When the triply charged cation [Bi(NH<sub>3</sub>)<sub>2</sub>(H<sub>2</sub>O)<sub>6</sub>]³⁺ in water (dodecahedral, singlet) is calculated with ωB97M-V/SMD//B3LYP-D4 with no outer waters, the bismuth–ammonia Wiberg bond order is 0.43, the lowest Bi–OH2 Wiberg bond index is 0.16 and the maximum bismuth–water bond order (Wiberg) is 0.23.